DFT results

crystal, symmetry, system, functional, remark, result
WVO4, Cmmm, -, PET-OMat-S (machine-learned potential), doubtful: it relaxed to a cell whose proportions differ from the given one's by over 8%; without LO-TO splitting, top zone-centre optical mode 821 cm-1
SnGeSe4, -, 2D slab, SCAN, -, E_vac − E_VBM 5.99 eV